Calculated properties

* OSG network (SiCOH) of composition Si32C16O48H32 whose bridging units are 25% CH2, reaction Si-C + HBr → Si-Br + H-C of one molecule with one Si-C bond, at one 1.84 Å bond picked as typical, with the attacked Si bonded to 3 O and 1 C, and the leaving C to 2 H and 2 Si at angles of 110°, 110° and 110° to the bond, before the molecule comes: r²SCAN+rVV10 (remark: the glass is a bond-switching model) Bader effective charge of the Si being attacked 3.15 e, Bader charge on the leaving C atom -1.45 e
* porous organosilicate glass (SiCOH) with a CH3:Si ratio of 2:3 (Si27C18O45H54 model), reaction Si-O + CH3OH → Si-OCH3 + H-O of one molecule with one Si-O bond, at one 1.61 Å bond picked for a low transition state, with the attacked Si bonded to 4 O, and the leaving O to 2 Si at an angle of 148° to the bond, at the transition state: r²SCAN+rVV10 (remark: the glass is a bond-switching model) Bader effective charge of the Si being attacked 3.27 e, Bader charge on the leaving O atom -1.55 e, Bader charge of the oxygen from the molecule -1.34 e, Bader charge of the transferred hydrogen 0.66 e